Simulation summary

We ran WC on HfZrSe4 (hafnium zirconium selenide) in P-4m2 (under an applied pressure of 1 GPa) and found that its atomic volume is 23.2 Å³ per atom.